Simulation summary

tetragonal HfTi2N3 (I4/mmm), neutral titanium vacancy defect, periodic cell with 30 atoms | DFT (PBEsol) | mean outward shift of the defect site's first shell of neighbours: 0.078 Å | largest shift of a host atom: 0.144 Å
cubic ordered Ba0.5Sr0.5Hf0.5Ti0.5O3 (F-43m), neutral hafnium vacancy defect, periodic cell with 40 atoms | DFT (PBE) | mean outward shift of the defect site's first shell of neighbours: 0.093 Å | largest shift of a host atom: 0.326 Å
tetragonal ordered CdSe0.5S0.5 (P-4m2), neutral sulfur antisite on the selenium site, periodic cell with 32 atoms | DFT (PBEsol) | mean outward shift of the defect site's first shell of neighbours: -0.086 Å | largest shift of a host atom: 0.086 Å
tetragonal WSi2 (I4/mmm), neutral Si vacancy, 27-atom cell | DFT-LDA | mean outward shift of the defect site's first shell of neighbours: -0.013 Å | largest shift of a host atom: 0.138 Å